Calculated properties

r2SCAN+rVV10//rev-vdW-DF2 run on the reaction SiH3Cl* → SiH3* + Cl* on Si-terminated PtSi(011) (axes b < a < c) precovered with 15.8 Si per nm², 1.58 nm² cell (remark: the same calculation in rev-vdW-DF2 missed its lab check on clean surfaces' barriers; the search may have missed a lower arrangement of the layer; it binds differently on the clean surface) finished: coverage-induced shift of the transition-state energy from its clean-surface value, both relative to the gas phase = 0.00 eV